Q: What does HSE06 hybrid DFT give for Be hopping between interstitial positions in zincblende InP (+2 charge state)?
A: The three-dimensional migration energy is 1.08 eV.

Q: What does HSE06 hybrid DFT give for Cu hopping between interstitial positions in zincblende ZnS (+1 charge state)?
A: The three-dimensional migration energy is 0.47 eV.

Task: estimate the RPA+ on r2SCAN's orbitals result for Te migration by the vacancy mechanism in SiC (4H, on Si's site, paired with a vacancy of Si, charge +1, unpaired electrons: 1) (remark: The program warned of lost_moment; this method missed its lab check).
Answer: activation energy for migration in the (0 0 1) plane 6.24 eV

Q: What does r2SCAN on a learned potential's paths give for v_{V} migration in V6Ga5 (space group P63/mmc, no. 194) (path: the easiest)?
A: The E_mig is 1.25 eV.

Q: What does HSE06 hybrid DFT give for Cu hopping between interstitial positions in wurtzite BeO (+1 charge state)?
A: The (0 0 1) in-plane migration barrier is 0.39 eV.

Q: What does RPA+ on HSE06's orbitals give for Ar migration by the interstitial mechanism in GeO2 (α-quartz, charge 0) (remark: this method missed its lab check)?
A: The ΔEm ([0 0 1] direction) is 0.25 eV.

Q: What does r2SCAN meta-GGA give for migration of the Sn_{Hf}–V_{Hf} pair in monoclinic HfO2 (-4 charge state)?
A: The barrier to migration in the [0 0 1] direction is 2.77 eV, the peak energy of the highest guest-atom jump is 2.77 eV, the activation barrier for migration along the (1 0 0) plane (upper bound) is 3.00 eV and the upper-bound estimate of the three-dimensional migration energy barrier is 3.78 eV.

Task: estimate the RPA+ on HSE06's orbitals result for Cu migration by the interstitial mechanism in SrTiO3 (tetragonal, charge +2, unpaired electrons: 1) (remark: this method missed its lab check).
Answer: three-dimensional diffusion barrier 1.95 eV

Task: estimate the HSE06 hybrid DFT result for Zn hopping between interstitial positions in zincblende GaAs (+2 charge state).
Answer: three-dimensional migration energy 0.48 eV

Task: estimate the r2SCAN meta-GGA result for migration of the Ru_{Mo}–V_{Mo} pair in bcc Mo.
Answer: three-dimensional migration energy 1.34 eV, peak energy of the highest guest-atom jump 1.23 eV, activation energy of diffusion 3.99 eV, vacancy formation energy (VFE) 3.07 eV and dopant–vacancy binding energy (positive for a bound pair) 0.42 eV

Q: What does HSE06 hybrid DFT give for Ar hopping between interstitial positions in ordered crystalline InGaZnO4 (neutral)?
A: The barrier to migration in the [0 1 0] direction is 0.56 eV.

Task: estimate the r2SCAN meta-GGA result for Cu hopping between interstitial positions in rocksalt MgO (+1 charge state) (remark: this method missed its lab check).
Answer: three-dimensional diffusion barrier 0.19 eV